DFT results

the elementary step Zn(C2H5)(hfac)* → hfac* + Zn(C2H5)* over Cu(111) (hfac: hexafluoroacetylacetonate) was studied in RPBE//rev-vdW-DF2 (remark: the reactant is unbound in this method, so this means little), where its activation barrier from the adsorbed reactant equals 0.22 eV.
Within r2SCAN+rVV10//rev-vdW-DF2, the reaction cyclo[CH(CH2CH3)CH2CH2CH2CH2]* → cyclo[C(CH2CH3)CH2CH2CH2CH2]* + H* on Ru(0001) (remark: the same calculation in rev-vdW-DF2 missed its lab check) is found to have an activation barrier from the adsorbed reactant of 0.79 eV and an energy of the transition state relative to the gas-phase reactant of -0.28 eV.
the reaction AlH(Me-amd)* → Al(Me-amd)* + H* on Al/Rh-terminated RhAl(110) (Me-amd: N,N'-dimethylacetamidinate) was studied in optB88-vdW//rev-vdW-DF2 (remark: the same calculation in rev-vdW-DF2 missed its lab check), where its activation barrier from the adsorbed reactant equals 0.07 eV.
Within rev-vdW-DF2, scission of a ring bond in cyclo[C(CHC)CHCHCHCH]*, yielding CHCHCHCHCCHC*, on Ir(111) (remark: this method missed its lab check) is found to have an activation barrier from the adsorbed reactant of 1.24 eV.
the reaction Al(CH3CH(CH2)CH3)F* → Al(CH3CH(CH2)CH3)* + F* on Al-terminated RuAl(100) was studied in rev-vdW-DF2 (remark: this method missed its lab check), where its activation barrier from the adsorbed reactant equals 0.82 eV.
the reaction SiH3N(CH3)2* → SiH2N(CH3)2* + H* on Si-terminated tetragonal MoSi2(112) precovered with 12.1 O per nm² (1.24 nm² cell) was studied in optB88-vdW//rev-vdW-DF2 (remark: the same calculation in rev-vdW-DF2 missed its lab check on clean surfaces' barriers; the surface itself rearranges; the layer has a lower arrangement that the search missed; may include a further rebuilding of the surface), where its activation barrier from the adsorbed reactant equals 1.41 eV.
Within RPBE//rev-vdW-DF2, the reaction Ti(CH3CH(CH2)CH3)(CH3)Cl2* → Ti(CH3C(CH2)CH3)(CH3)Cl2* + H* on Al-terminated γ-TiAl(110) (remark: further bonds break past the saddle) is found to have an activation barrier from the adsorbed reactant of 0.90 eV.
Within r2SCAN+rVV10//rev-vdW-DF2, the reaction Al(hfac)Cl* → AlCl* + hfac* on Al-terminated θ-CuAl2(001) (hfac: hexafluoroacetylacetonate) (remark: the same calculation in rev-vdW-DF2 missed its lab check; DFT didn't follow the whole path) is found to have an activation barrier from the adsorbed reactant of 0.89 eV.